First-principles data

first intermediate in the cleavage of the Si–Ge bond of the SiGe cluster model SiH2(GeH3)-GeH3 by HF2⁻ in water, 4 further explicit waters, etchant at 1 mol/L, associative path; at this point: adduct / B3LYP-D4/C-PCM / Si-Ge distance (bond to the leaving group): 2.540 Å / Si-F distance (new bond): 1.857 Å / angle between the new bond and the bond to the leaving group: 177 degrees
clean GaAs(110), reaction NH2N(CH3)2(g) → NH2* + N(CH3)2* (dissociative adsorption; NH2 goes to the As atom and N(CH3)2 to the Ga atom) at two bonded surface atoms (bare Ga and bare As), 1.35 nm² cell / RPBE//r²SCAN+rVV10 (remark: r2SCAN+rVV10 missed its lab check on barriers; a spin crossing wasn't calculated) / activation barrier (from the adsorbed state): 1.63 eV / transition-state energy (relative to the separated reactants): 1.11 eV / reverse barrier: 1.18 eV
the gas-phase abstraction Ir(EtCp)(CO)2 + OH → Ir(cyclo[C(CH2CH2)CHCHCHCH])(CO)2 + H2O / transition-state theory with Eckart tunneling on r²SCAN-D4//ωB97X-D3(BJ) (remark: not checked against measurements) / log10 of the rate constant in cm³ molecule⁻¹ s⁻¹ (100 °C, high-pressure limit): -9.6 / log10 of the rate constant in cm³ molecule⁻¹ s⁻¹ (200 °C, high-pressure limit): -10.2 / log10 of the rate constant in cm³ molecule⁻¹ s⁻¹ (300 °C, high-pressure limit): -10.7 / log10 of the rate constant in cm³ molecule⁻¹ s⁻¹ (400 °C, high-pressure limit): -11.0
bare monoclinic ZrO2(-111), surface Zr atom (bonded to 6 O, and to N of the adsorbate; 1.1 Å below the adsorbate-free surface's top heavy atom) beside intact adsorbed HNMe2, coverage 0.75 per nm² / r²SCAN on r²SCAN+rVV10 geometries / Bader charge of Zr (ground state): 2.64 e / Bader charge of Zr (with the core hole, counting its charge): 2.67 e
ZrSiO4 (space group I41/amd), Nb on Zr's site, with the pure elements as reservoirs / DFT-HSE06 (remark: a hybrid suits this metal reservoir poorly; not checked against measurements) / formation energy with Fermi level in mid gap: 3.12 eV / most stable charge with Fermi level in mid gap: 1 e / formation energy with Fermi level at valence band top (charge +1): -0.11 eV / formation energy with Fermi level at valence band top (charge 0): 3.65 eV
amorphous oxide of In and Zn in the atomic ratio 1:2, O atom (neighbours Zn at 1.98 Å (which has 4 O), In at 2.10 Å (5 O), Zn at 2.12 Å (5 O), In at 2.23 Å (5 O)), pristine structure from quench run 4, 1 eV line broadening, absolute energy scale set by the measured peak of ZnO / r²SCAN with half a core hole (remark: such values missed their lab check; a learned potential made the glass) / onset of the O K-edge absorption (where the cross-section reaches 0.25 Mb): 531.35 eV / centroid of the O K-edge absorption (over 528 to 548 eV): 538.58 eV / peak energy of the O K-edge absorption (1st of 4 peaks): 534.3 eV / peak energy of the O K-edge absorption (2nd of 4 peaks): 536.8 eV / peak energy of the O K-edge absorption (3rd of 4 peaks): 541.6 eV / peak energy of the O K-edge absorption (4th of 4 peaks): 544.3 eV
α-cristobalite SiO2(101) with 4.9 single silanols per nm², C atom (in C2H6ClO3Si; bonded to 3 H and Si) of the adsorbed product of the step O-SiMe2Cl* + O3 → O-SiMeCl(OOOMe)* (earlier: SiMe2Cl2 binds at O-H and loses Cl as HCl), coverage 0.61 per nm² / PBEsol ΔSCF on r²SCAN+rVV10 geometries (remark: its lab check passed, but had no case like this; the product may have lower forms) / core-level C 1s binding energy (from the vacuum level of the adsorbate-free surface, calibrated to one measured line): 290.10 eV
ferroelectric t-PbZr0.5Ti0.5O3(001) (P4mm) between (001)-oriented aluminum plates with no voltage across them, 16 cation planes thick, ending in (Zr,Ti)O2 below and PbO above, ordered alloy, fcc Al strained to fit the film, abrupt single-domain model, polarized toward the top interface, planes counted from the interface that the polarization points away from / r²SCAN+rVV10 (remark: not checked against measurements; an electrode reconstructed) / density of states at the Fermi level in cation plane 1: 0.092 per eV per cation / density of states at the Fermi level in cation plane 2: 0.0064 per eV per cation / density of states at the Fermi level in cation plane 3: 0.094 per eV per cation / density of states at the Fermi level in cation plane 4: 0.00065 per eV per cation / density of states at the Fermi level in cation plane 5: 0.012 per eV per cation / density of states at the Fermi level in cation plane 6: 3.6e-05 per eV per cation
β-Si3N4 (space group P63/m, no. 176), Hf substitutional on Si complexed with a B substitutional on Si (Hf(Si)–B(Si)), charge 0, spin 1/2, about Cs symmetry, nucleus: Hf with 5 N at 1.97 to 2.62 Å, part of the defect, 2.04 Å from the atom with the most spin / PBEsol on HSE06 geometries / net spin on the atom (in its Voronoi cell): -0.004 electrons
cubic Sc2O3 (space group Ia-3, no. 206), Pt interstitial (Pt(i)) / DFT-HSE06 (remark: a further charge may be stable; a lower state may be missing; the guest may have taken a host atom's site; this method missed its lab check) / lowest stable charge: -2 e
4H-SiC (space group P63mc, no. 186), vanadium substitutional on Si complexed with a Mg substitutional on Si, 4H polytype, charge +1, spin 1, on the hexagonal site of Si and the quasi-cubic site of Si, about Cs symmetry, nucleus: V with 4 C at 1.82 to 1.97 Å, part of the defect, 3.82 Å from the atom with the most spin / PBEsol on HSE06 geometries / net spin on the atom (in its Voronoi cell): 0.003 electrons
low-density amorphous InGaZnO4 (5.24 g/cm³), O atom (bonded to 1 In and 2 Ga; 3.28 Å from the defect) at an O vacancy with one H 2.3 Å away (charge +1; as H on metal; the missing O was bonded to 1 In, 1 Ga and 1 Zn; the metals nearest to the vacant site are In at 2.1 Å, Zn at 2.4 Å, Ga at 3.3 Å, In at 3.5 Å and Zn at 3.7 Å) / DFT-r2SCAN (remark: not checked against measurements; a learned potential made the glass; includes a lasting rearrangement of the glass; without the cell's charged background, about 0.2 eV higher per unit of positive charge; with the core hole its sign may differ) / initial-state O 1s binding-energy shift (relative to its element's mean in the defect-free film): 1.10 eV / initial-state O 1s binding-energy shift (relative to the same atom without the defect): 0.26 eV
freestanding anatase (I41/amd) TiO2 (101) slab with 6 cation layers, 2×1 supercell, non-passivated, 2 Ga_Ti and 1 V_O in each 39 Å² cell, dopants placed in the interior (middle) layers / r²SCAN+rVV10 (remark: not checked against measurements; the k-mesh can miss a band edge) / ionisation energy (face with the higher vacuum level): 7.74 eV / ionisation energy (face with the lower vacuum level): 7.68 eV / electron affinity (face with the higher vacuum level): 4.91 eV / electron affinity (face with the lower vacuum level): 4.84 eV / computed band gap (counting any surface states): 2.84 eV
H-terminated GaN(000-1), neutral Ca atom on Ga's site, 3/4 ML H, 1.05 nm² supercell / r²SCAN+rVV10 (remark: this method missed its lab check; may include the trapping of the dopant's carrier; the polar slab has an unscreened field) / segregation energy from the sixth atomic layer to the second atomic layer (negative if favourable): -0.89 eV
BAs (space group F-43m), under a constant hydrostatic pressure of 8 GPa, in shear on (111) along [11-2], other stresses relaxed, stress and strain counted from the hydrostatic state / DFT-PBEsol / true shear stress (at 35% shear strain): 17.8 GPa / true shear stress (at 38.5% shear strain): 18.2 GPa / true shear stress (at 42% shear strain): 18.4 GPa / true shear stress (at 45.5% shear strain): 18.6 GPa / true shear stress (at 49% shear strain): 18.4 GPa / true shear stress (at 52.5% shear strain): 18.3 GPa
Si dangling bond (backed by three N) with the Si replaced by As, near the interface of Si3N4 on the polar faces of GaN, 5.1 Å inside the a-Si3N4 layer, measured from interface 2 with the N-face (000-1) of GaN / TASK (remark: one site in one model; the same calculation in HSE06 missed its lab check) / transition level above valence band of GaN (0/-1): 2.36 eV / transition level above valence band of GaN (-1/-2): 3.00 eV